DFT results

With PBE+D3(BJ), we obtain for a sheet of MoSSe in P63mc (3 layers) a mean distance to the nearest neighbour of 2.446 Å, a height between the outermost atoms of 15.69 Å and a mean spacing of the layers of 6.220 Å.
With DFT-PBEsol, we obtain for the (11-20) surface of Li4CaMgSi2 in R3m (4.5 Å film) a mean distance to the nearest neighbour of 2.655 Å, a distance between the film's outermost nuclei of 2.629 Å and a shortest distance between two atoms of 2.571 Å.
Calculations on the (11-20) surface of wurtzite MgO in P63mc (13.2 Å film) with DFT-r2SCAN yield a mean distance to the nearest neighbour of 1.943 Å, a distance between the film's outermost nuclei of 11.45 Å and a shortest distance between two atoms of 1.896 Å.
With PBE+D3(BJ), we obtain for a 2D sheet of monoclinic ordered BiBr0.5I2.5 in #8 (4-layer stack) a mean distance to the nearest neighbour of 3.022 Å, a height between the outermost atoms of 24.37 Å and a mean spacing of the layers of 6.889 Å.
With DFT-PBEsol, we obtain for the (100) surface of HfTi2 in C2/m (7.3 Å film) a mean distance to the nearest neighbour of 2.783 Å, a distance between the film's outermost nuclei of 4.904 Å and a shortest distance between two atoms of 2.736 Å.
With DFT-PBE, we obtain for orthorhombic PtSi (010) (thickness t = 3.6 Å) a mean distance to the nearest neighbour of 2.457 Å, a distance between the film's outermost nuclei of 2.677 Å and a shortest distance between two atoms of 2.457 Å.
With DFT-PBEsol, we obtain for FeSi-type CrSi (001) (thickness t = 9.1 Å) (remark: doubtful) a mean distance to the nearest neighbour of 2.305 Å, a distance between the film's outermost nuclei of 7.686 Å and a shortest distance between two atoms of 2.215 Å.
With DFT-PBEsol, we obtain for the (010) surface of TiTa in Cmmm (13.7 Å film) a mean distance to the nearest neighbour of 2.732 Å, a distance between the film's outermost nuclei of 11.36 Å and a shortest distance between two atoms of 2.693 Å.
With DFT-PBE, we obtain for the (110) facet of cubic TiPtSi (titanium platinum silicide) in #216 (thickness t = 8.3 Å) a mean distance to the nearest neighbour of 2.482 Å, a distance between the film's outermost nuclei of 6.298 Å and a shortest distance between two atoms of 2.422 Å.
Calculations on trigonal ordered Ga0.5In0.5As0.5Sb0.5 (11-20) in #156 (thickness t = 8.7 Å) with DFT-PBE yield a mean distance to the nearest neighbour of 2.570 Å, a distance between the film's outermost nuclei of 7.136 Å and a shortest distance between two atoms of 2.439 Å.
Calculations on the (110) facet of tetragonal Fe2CoMn intermetallic in #123 (thickness t = 7.8 Å) with DFT-PBEsol yield a mean distance to the nearest neighbour of 2.379 Å, a distance between the film's outermost nuclei of 6.024 Å and a shortest distance between two atoms of 2.334 Å.
Calculations on the (010) surface of Lu2InAl2As in Amm2 (4.2 Å film) with DFT-PBE yield a mean distance to the nearest neighbour of 2.824 Å, a distance between the film's outermost nuclei of 2.758 Å and a shortest distance between two atoms of 2.687 Å.
Calculations on the (110) surface of L10 NiPt in P4/mmm (17.1 Å film) with DFT-PBEsol yield a mean distance to the nearest neighbour of 2.581 Å, a distance between the film's outermost nuclei of 15.13 Å and a shortest distance between two atoms of 2.538 Å.
With DFT-PBE, we obtain for the (110) facet of orthorhombic LaSb2 (lanthanum antimonide) in #64 (thickness t = 9.0 Å) a mean distance to the nearest neighbour of 3.016 Å, a distance between the film's outermost nuclei of 7.752 Å and a shortest distance between two atoms of 2.873 Å.
With DFT-PBEsol, we obtain for a (0001)-cut slab of Gd2O3 (gadolinium oxide) (thickness ≈ 12 Å, S substituted for the outermost O) a mean distance to the nearest neighbour of 2.436 Å, a height between the outermost atoms of 11.62 Å and a distance from a replaced site to the nearest atom of the rest of the film of 2.578 Å.
With DFT-PBEsol, we obtain for L10 NiFe (110) (thickness t = 5.2 Å) a mean distance to the nearest neighbour of 2.440 Å, a distance between the film's outermost nuclei of 3.460 Å and a shortest distance between two atoms of 2.428 Å.